{"compound": "thermal ALD of Cu on Cu(111) from Cu(hfac)(cod), then CH3CH2I, then H2", "system": "doses: 10 Pa for 2 s then 100 Pa for 10 s then 100 Pa for 10 s, with 5 s purges, cod: 1,5-cyclooctadiene, hfac: hexafluoroacetylacetonate", "method": "a mean-field microkinetic model on rev-vdW-DF2 (worse than guessing on published processes)", "remark": "this model missed its lab check; the precursor already loosens a ligand as it lands; the model has no sink for the precursor's carbon, so any that stays limits growth; the precursor may go on decomposing, so the real window may end far lower; the window has gaps", "lowest temperature of the ALD window (scanned from 50 to 400 °C) [°C]": 50}